r²SCAN predicts that CoNiSi (Pnma) has a bulk modulus of 210 GPa.
r²SCAN gives the Ti₃MoIr₂ (010) surface (Cmmm) an adsorption energy of H by r2SCAN of -0.959 eV.
r2SCAN+rVV10 gives palmierite-type Ba₃Nb₂O₈ an energy of formation of -3.21 eV per atom.
HSE06 gives hawleyite (cadmium(II) sulfide) a calculated least direct gap of 2.14 eV and a calculated band gap with spin-orbit coupling of 2.12 eV. As measured, it has a band gap of 2.4 eV (zincblende, 300 K, direct) and a band gap of 2.4 eV (sphalerite).
r2SCAN+rVV10 predicts that Sr₂Bi₂Se₅ (P-3m1) has a density of 6.15 g/cm³, an energy above competing phases of 36 meV/atom and a cohesive energy of 3.77 eV/atom.
r²SCAN predicts that the GaSiO₃ (10-11) surface (P-31m) has a surface energy of 1.22 J/m².
HSE06 gives ZnIn2Te4 (I-4) a calculated band gap of 1.73 eV. As measured, it has a band gap of 1.4 eV (indirect, photoconductivity).
r²SCAN predicts that the Fe₇Ge (001) surface (I4/mmm) has an adsorption energy of O by r2SCAN of -1.646 eV.
r2SCAN+rVV10 gives ZnBeO₂ (Pna2₁) an electrons' distance to the next band at their edge of 3.65 eV, a holes' least distance to the next band, among the states near their edge of 0.00 eV, a hole mass in the lightest direction of 1.42 mₑ, a hole mass in the heaviest direction of 3.76 mₑ, a distance from the holes' edge to the other spin's of 0.00 eV and a holes' distance to the next band at their edge of 0.05 eV.
HSE06 predicts that Na₂HgSiTe₄ (I-42m) has a calculated least direct gap of 0.87 eV.
r²SCAN gives Ru₂Ge (Pnma) an energy of formation of -0.08 eV per atom.
r²SCAN gives CsHgBrCl2 (P4/mmm) an energy of formation of -1.33 eV per atom.
r²SCAN predicts that PtAg₅ (P-62m) has an energy of formation of -0.01 eV per atom.
r2SCAN+U predicts that K2FeF5 (Pnma) has a shear modulus of 23 GPa and a Young's modulus of 57 GPa.
r²SCAN predicts that Ti2Co3Sn2 (R3m) has a bulk modulus of 150 GPa.
band alignment in G0W0 (on r2SCAN's bands) gives the RbInTe (101) surface (Pnma) an ionisation energy by G0W0 of 3.91 eV and an electron affinity by G0W0 at the most stable face of 2.18 eV.